zinc-blende InP [F-43m], Sn on In's site next to interstitial H by HSE06 => metastable transition level above valence band (+2/+1) 1.05 eV, metastable transition level below conduction band (+2/+1) 0.30 eV, metastable transition level above valence band (+1/0) 0.45 eV, metastable transition level below conduction band (+1/0) 0.90 eV
SrMgIn3 [I-4m2, tetragonal], (001) slab, outermost layer a half-occupied layer of Sr, subsurface In by r²SCAN => outer atoms move out from slab middle (Sr) -0.41 Å
Ca2MnIr3Ge4 [P-4m2], neutral Ge vacancy, site 1d at 0 0 0.5, Ge-rich by r²SCAN => formation energy 1.5 eV
AlxMn1−xSb (x = 0.867) [F-43m, cubic], configurationally random alloy by r2SCAN+rVV10 => formation energy -0.2 eV/atom